First-principles data

At the transition-state theory on r²SCAN+rVV10 level, the reaction Si-H + H2S → Si-SH + H2 of one molecule with one Si-H bond in a-Si:H supercell of composition H<sub>12</sub>Si<sub>108</sub> (hydrogen atomic fraction 10%) (representative site, Si–H bond 1.49 Å, attacked Si bound to 2 H and 2 Si, leaving H bound to 1 Si) (remark: not checked against measurements; a learned potential made the glass; some cells of the glass have a lower form; may be several orders of magnitude too high; no tunnelling or back reaction) shows a log10 per-bond rate (s⁻¹, equilibrated with 1 bar of gas, 25 °C) of -22.3.